First-principles data

According to r²SCAN, trigonal ZnTbSbTe in P3m1 (remark: 4f moments left out) has a magnetic moment of 0.00 Bohr magnetons per atom.

At the HSE level, monoclinic BeAsP in P2_1 shows a magnetic moment of 0.00 Bohr magnetons per atom.

According to HSE, KBiO2 in C2/c has a magnetic moment of 0.00 Bohr magnetons per atom.

At the r²SCAN level, Tl3AgO2 in Ibam shows a magnetic moment of 0.00 Bohr magnetons per atom.

At the r²SCAN+rVV10 level, monoclinic BiAgBr4 in P2/c shows a magnetic moment of 0.00 Bohr magnetons per atom.

At the r²SCAN+rVV10 level, ScZrTe2 in P-3m1 shows a magnetic moment of 0.00 Bohr magnetons per atom.

According to r²SCAN, tetragonal Co4MgGe6 in I-42m has a magnetic moment of 0.00 Bohr magnetons per atom.

According to r²SCAN+rVV10, orthorhombic LaBO3 in Pnma has a magnetic moment of 0.00 Bohr magnetons per atom.

At the rev-vdW-DF2 level, tetragonal SnZrTe in P4/nmm shows a magnetic moment of 0.00 Bohr magnetons per atom.

According to r²SCAN, anti-CdI2-type Ti2O has a magnetic moment of 0.00 Bohr magnetons per atom.

At the r²SCAN+rVV10 level, orthorhombic GaInHgSe2 in Pmn2_1 shows a magnetic moment of 0.00 Bohr magnetons per atom.

According to HSE, CsAgPdCl6 in F-43m has a magnetic moment of 0.00 Bohr magnetons per atom.

According to r²SCAN+rVV10, LiLaI2 in P63/mmc has a magnetic moment of 0.00 Bohr magnetons per atom.

According to GGA-PBE, tetragonal Au2Ag2Ba3Li2 in I4/mmm has a magnetic moment of 0.00 Bohr magnetons per atom.

According to r²SCAN+rVV10, α-TiNI in Pmmn has a magnetic moment of 0.00 Bohr magnetons per atom.

According to GGA-PBEsol, hexagonal Mo9Ti5P7 in P-6 has a magnetic moment of 0.00 Bohr magnetons per atom.

According to HSE, tetragonal Ga2ZnGeN4 in I-42m has a magnetic moment of 0.00 Bohr magnetons per atom.

According to r²SCAN, LuHfO3F in P-1 has a magnetic moment of 0.00 Bohr magnetons per atom.

At the r²SCAN level, hexagonal YPrCl6 in P-6 (remark: 4f moments left out) shows a magnetic moment of 0.00 Bohr magnetons per atom.

At the r²SCAN level, monoclinic IrScPr2O6 in P2_1/c (remark: 4f moments left out) shows a magnetic moment of 0.00 Bohr magnetons per atom.

At the r²SCAN level, orthorhombic TlNaO in Pnma shows a magnetic moment of 0.00 Bohr magnetons per atom.

According to HSE, delafossite CuAlO2 in R-3m has a magnetic moment of 0.00 Bohr magnetons per atom.

According to rev-vdW-DF2, monoclinic AlIBr4 in C2 has a magnetic moment of 0.00 Bohr magnetons per atom.

According to r²SCAN, ScMgCu4 in F-43m has a magnetic moment of 0.00 Bohr magnetons per atom.